We ran DFT-HSE06 on CsRb3Te2Cl8Br4 [P-4m2] and found that its enthalpy of formation is -1.3 eV/atom.
When Sn2HgS3 [I4/mmm] is calculated with PET-OMat-S (machine-learned potential), the enthalpy of formation is -0.3 eV/atom.
When tetragonal SrMg$_2$PtGe [I4mm] is calculated with DFT-HSE06 (remark: doubtful: it includes the strain energy of another functional's geometry), the enthalpy of formation is -0.7 eV/atom.
We ran DFT-r2SCAN on monoclinic CsCdInP$_2$ [C2/m] and found that its enthalpy of formation is -0.4 eV/atom.